{"formula": "FeI2", "sg": "Pnnm", "xc": "r²SCAN+U", "calculated minimum direct band gap [eV]": 2.13}
{"formula": "Ca2Mg3CdN4", "sg": "P3m1", "xc": "HSE06", "calculated minimum direct band gap [eV]": 1.82}
{"formula": "KSnSb", "sg": "P6_3mc", "xc": "r²SCAN+rVV10", "calculated minimum direct band gap [eV]": 0.63}
{"formula": "LiFeAs", "sg": "P4/nmm", "xc": "HSE06", "calculated minimum direct band gap [eV]": 1.02}
{"formula": "MnCrBr4", "sg": "P2_12_12", "xc": "r²SCAN+U+rVV10", "calculated minimum direct band gap [eV]": 1.48}
{"formula": "Ba3Fe2O5", "sg": "Immm", "xc": "r²SCAN+U", "calculated minimum direct band gap [eV]": 1.44}
{"formula": "GaOF", "sg": "P4_12_12", "xc": "HSE06", "calculated minimum direct band gap [eV]": 5.07}
{"formula": "Na2SBr6", "sg": "R-3", "xc": "HSE06", "calculated minimum direct band gap [eV]": 2.86}